Calculated properties

## C₅FeSe₅ [C2/c, no. 15]
HSE06 hybrid DFT results
remark: doubtful: it includes the strain energy of another functional's geometry
formation energy: 1.15 eV atom⁻¹